Calculated properties

## a free-standing (001) film of 6 cation layers cut from polar orthorhombic (Pca21) ZrO2, polar axis c, with 1 × (F⁻ added on the positive face and O replaced by F on the negative face) per 27 Å² cell
r2SCAN+rVV10 results
remark: not checked against measurements
mean cation q$_{Bader}$ (cation layer 1 from the +P face): 2.65 e
mean cation q$_{Bader}$ (cation layer 2 from the +P face): 2.68 e
mean cation q$_{Bader}$ (cation layer 3 from the +P face): 2.68 e
mean cation q$_{Bader}$ (cation layer 4 from the +P face): 2.68 e
mean cation q$_{Bader}$ (cation layer 5 from the +P face): 2.68 e
mean cation q$_{Bader}$ (cation layer 6 from the +P face): 2.65 e

## gaseous Ta(NtBu)(OEt)3
PBE0-D3(BJ) results
molecular dipole: 1.31 D
E$_{HOMO}$: -6.86 eV
computed HOMO–LUMO gap: 6.58 eV
ZPE correction to the electronic energy: 886.2 kJ mol⁻¹
S⦵(298 K): 643 J/(mol K)
harmonic IR peak position of the most intense band: 1156 cm-1

## Ba1 O3 Ti1 [No. 99], tetragonal perovskite structure, in tension along [001], other stresses relaxed
DFT-r2SCAN results
remark: in r2SCAN the structure is unstable, or nearly so, even before it's strained; the structure may change to another form before the highest stress
elastic strain energy per atom under a tensile strain of 27.5%: 74.3 meV/atom
elastic strain energy per atom under a tensile strain of 30%: 85.5 meV/atom
elastic strain energy per atom under a tensile strain of 32.5%: 98.4 meV/atom
elastic strain energy per atom under a tensile strain of 35%: 113.4 meV/atom
elastic strain energy per atom under a tensile strain of 37.5%: 130.7 meV/atom
elastic strain energy per atom under a tensile strain of 40%: 150.4 meV/atom

## a-Ta$_2$O$_5$ slab with 4.7 surface OH per nm², reaction O-H* + RuCpEt(CO)2 → O-RuEt(CO)2* + CpH (RuCpEt(CO)2 = dicarbonyl(cyclopentadienyl)(ethyl)ruthenium), supercell area 1.27 nm², p$_{gas}$ = 10 Pa
transition-state theory on HSE06-D3(BJ)//r2SCAN+rVV10 results
remark: r2SCAN+rVV10 missed its lab check on sticking probabilities; one patch of a glass that a learned potential made; the slab has a lower form; with estimated vibrations
decadic logarithm of the rate coefficient in s⁻¹ for reaction out of the adsorbed state at 250 °C: -1.3

## α-cristobalite SiO2(101) with 4.9 single silanols per nm², reaction O-SiHMe2* + H → O-SiMe2* + H2 (hydrogen abstraction by a radical; following O-H* + SiH2Me2 → O-SiHMe2* + H2; the grafted Si is bonded to one O of the surface), 1.63 nm² cell
HSE06-D3(BJ)//r2SCAN+rVV10 results
remark: not checked against measurements
ΔE$_{rxn}$ (separated reactants → separated products): -0.44 eV
reaction energy from isolated reactants to adsorbed products (before desorption): -0.49 eV
E$_{des}$ of the gas-phase product: 0.05 eV

## tetragonal (P42/nmc) phase of Hf$_{0.5}$Zr$_{0.5}$O$_2$ doped with Be on 3.12% of cation sites, with 1.56% of the O sites vacant for charge compensation, epitaxial constraint: polar phase (111), biaxial strain -2%, orientation of lowest energy for this phase, 1 SQS, Zr$_{16}$Hf$_{15}$BeO$_{63}$
HSE06 on r2SCAN+rVV10 geometries results
remark: not checked against measurements; the tetragonal cell is distorted, and is tetragonal only on average
computed bandgap (counting any defect levels): 5.66 eV

## vacant O site near the boundary between non-crystalline HfO$_2$ and non-crystalline In$_3$GaZn$_2$O$_8$, 1.4 Å into the amorphous HfO2 from interface 2, total charge 0, reaction: the O vacancy + H2 → 2 H on its cations
HSE06 + transition-state theory with a kT/h prefactor results
remark: one path at one site in one model; not checked against measurements
lg(k$_f$/s⁻¹), ZPE-corrected, at 125 °C: 10.6
lg(k$_f$/s⁻¹), ZPE-corrected, at 400 °C: 11.8
log10 of the ZPE-corrected reverse rate constant in s⁻¹ at 125 °C: -3.8
log10 of the ZPE-corrected reverse rate constant in s⁻¹ at 400 °C: 3.3

## zinc-blende SiGe, F$_\text{i}$–V$_\text{Ge}$ center, alloy with ordered site occupancy, spin-only moment 0 μ_B at charge state +1, 1 μ_B at charge state 0
DD-r2SCAN results
remark: the same atoms are lower as another defect; one charge is never the lowest (negative U); such values missed their lab check
photoluminescence linewidth at 0 K for recombination of a conduction-band electron with the defect in charge state +1: 0.10 eV

## gas-phase dissociative electron attachment e⁻ + MoCp2Br → MoCpBr⁻ + Cp
ωB97M-V//ωB97X-D3(BJ) results
remark: not checked against measurements
0 K thermochemical threshold energy: 2.69 eV

## CsCl-type IrAl, (110) surface orientation, in-plane transport direction orthogonal to [001], no grain boundaries, purely diffuse surface scattering
r2SCAN + a Boltzmann size-effect model results
remark: not checked against measurements; its bulk resistivity comes from a calculation that missed its lab check
295 K resistivity of a square nanowire, 5 nm × 5 nm cross-section: 59.1 micro-ohm cm
295 K resistivity of a square nanowire, 10 nm × 10 nm cross-section: 33.2 micro-ohm cm
295 K resistivity of a square nanowire, 20 nm × 20 nm cross-section: 19.4 micro-ohm cm

## monoclinic HfO2 [P21/c], Ti on Hf's site, charge -1, spin 1/2, about C1 symmetry, nucleus: O with 1 Ti at 2.03 Å and 2 Hf at 2.03 to 2.09 Å, 2.03 Å from the atom with the most spin
r2SCAN on HSE06 geometries results
remark: in a test radical the isotropic part was over 25% off the all-electron value
isotropic hyperfine parameter a for ¹⁷O: 2.50 MHz
¹⁷O anisotropic HFCC A$_{aniso}$ (A∥ = A$_{iso}$ + 2A_aniso): -1.87 MHz

## Ni2 Si1 Ta3 [No. 227], relaxed using the r2SCAN functional
DFT-HSE06 results
mean Fermi velocity v$_F$: 1.64 ×10⁵ m/s

## gaseous SbO2Cl⁻, doublet, anion of: chlorodioxoantimony
ωB97X-D3(BJ) results
vibrational zero-point energy: 0.146 eV

## clean Pt(111) surface, bis(cyclopentadienyl)ruthenium adsorbed, 1.07 nm² supercell
transition-state theory on rev-vdW-DF2//r2SCAN+rVV10 results
remark: this method missed its lab check on desorption; crowded by its periodic images; its electronic state is in doubt; the adsorbed molecule has a nearly broken bond
Arrhenius activation energy E$_a$,des for desorption of the intact molecule, T = 250 °C: 1.78 eV
decadic logarithm of the molecular desorption rate constant in s⁻¹ at 150 °C: -3.1
decadic logarithm of the molecular desorption rate constant in s⁻¹ at 250 °C: 1.0
decadic logarithm of the molecular desorption rate constant in s⁻¹ at 350 °C: 3.7
decadic logarithm of the molecular desorption rate constant in s⁻¹ at 450 °C: 5.6

## reaction RhH* + H* → Rh* + H2* on Si-terminated MnP-type RhSi(011) (axes b < a < c)
r2SCAN+rVV10//rev-vdW-DF2 results
remark: this method puts whole depositions too far uphill
reaction energy with each species adsorbed separately: 0.90 eV

## Rh3 Si2 Y1 [No. 191], relaxed using the r2SCAN functional
LAK + Boltzmann transport with a constant mean free path results
remark: the same calculation in r2SCAN missed its lab check; so anisotropic that a polycrystal's value can lie far from the mean
Hall carrier density at 295 K from the absolute value of the average Hall coefficient: 1.73 ×10²² cm⁻³
μ$_{Hall}$/ℓ (T = 295 K, MFP ℓ in nm): 2.15 cm²/Vs

## Ge dangling bond bonded to two Si atoms and one Ge atom near the interface between SiO$_2$ and fully relaxed Si$_{0.75}$Ge$_{0.25}$(001), distance from interface 1 into the Si$_{0.75}$Ge$_{0.25}$: 0.9 Å
HISS results
remark: one site in one model; the same calculation in HSE06 failed its lab check on Si and SiC
defect transition level (0/-1) above E$_V$ of Si$_{0.75}$Ge$_{0.25}$: 0.79 eV

## an isolated pair of neutral O and Ca atoms, lowest electronic state found, head-on collision, by centre-of-mass energy
scalar-relativistic CCSD(T) results
remark: not checked against measurements
r$_{min}$(E = 3000 eV): 0.2175 Å

## amorphous InGaZnO4 of low density (5.53 g/cm³), In atom (with a share of the trapped electrons; neighbours O at 2.16, 2.16, 2.20 and 2.25 Å; nearest metal Ga at 2.65 Å; 1.69 Å from the defect) at an O vacancy (charge 0; the missing O was bonded to 3 In and 1 Ga; nearest metals In at 1.7 Å, Ga at 1.8 Å, In at 2.4 Å, In at 2.6 Å and Zn at 3.3 Å)
r2SCAN ΔSCF results
remark: not checked against measurements; a learned potential made the glass
ΔE$_B$(In 3d) with respect to the pristine-film In average: -0.45 eV

## clean Ru(0001) surface, reaction [C4H9S]* + HfCp(NMe2)3 → NMe2* + [C4H9S]Hf(C5H5)(NMe2)2 (HfCp(NMe2)3 = (cyclopentadienyl)tris(dimethylamido)hafnium) at a full inhibitor layer of butanethiol (bound by BuSH → C4H9S* + ½ H2; 5.7 per nm²), supercell area 1.57 nm², p$_{gas}$ = 10 Pa
transition-state theory on optB88-vdW//r2SCAN+rVV10 results
remark: not checked against measurements; a structure isn't fully relaxed; a surface atom is drawn up, over an unknown barrier; an inhibitor lifts off the surface, over an unknown barrier; from a constrained structure, not a true saddle; with estimated vibrations
decadic logarithm of the rate coefficient in s⁻¹ for reaction out of the adsorbed state at 250 °C: -49.2

## Si, point defect Re$_\text{i}$, μ$_{tot}$(q = +1) = 0 μB, μ$_{tot}$(q = 0) = 1 μB
DFT-HSE06 results
remark: from an extrapolated curve; such barriers missed their lab check, and real ones can be far lower
classical activation energy for electron capture at charge +1, from the CC diagram: 1.40 eV

## AlHMe2 adsorbed on bare RuAl(110), coverage 1.00 per nm², intact
r2SCAN+rVV10 results
remark: partly dissociated, with a bond stretched by over 18%; at best metastable, as a reacted form is lower in r2SCAN+rVV10
slab deformation energy: 0.06 eV
ΔE$_{def}$ of the adsorbate: 1.20 eV
interaction energy (E$_{int}$) of the distorted fragments, adsorbate and surface: -4.12 eV
E$_{ads}$,nl (nonlocal dispersion part of the adsorption energy): -0.35 eV

## thermally activated (plasma-free) ALD of NbSi$_2$ on NbSi$_2$(10$\bar{1}$2) with Si termination, half-cycles in the order NbF$_5$, SiH$_4$, doses: 10 Pa for 2 s then 100 Pa for 10 s, with 5 s purges
a mean-field microkinetic model on rev-vdW-DF2 (worse than guessing on published processes) results
remark: this model missed its lab check; saturation is unsure, as dense layers rebuild the surface; a dose's limit may be the assumed depth at some temperatures
ALD window lower temperature limit, 50–400 °C scan: 100 °C
ALD window upper limit (scan range 50–400 °C): 400 °C

## Ce-doped InGaZnO$_4$ (R3m, 25% of In sites substituted, 3.1×10²¹ cm⁻³), gallium and zinc occupying different crystal layers, neutral dopant superlattice, r2SCAN cell parameters of the undoped host, SOC excluded
DFT-r2SCAN results
remark: not checked against measurements; dopant states pin the Fermi level, so the carrier count is an estimate
mean energy of the second-lowest majority-spin Ce f level in the conduction band (above the valence band edge): 4.10 eV
bottom of the second-lowest majority-spin Ce f level in the conduction band (above the valence band edge): 4.04 eV
top of the second-lowest majority-spin Ce f level in the conduction band (above the valence band edge): 4.14 eV
filling of the second-lowest majority-spin Ce f level in the conduction band: 0.0 %
share on Ce of the second-lowest majority-spin Ce f level in the conduction band: 87 %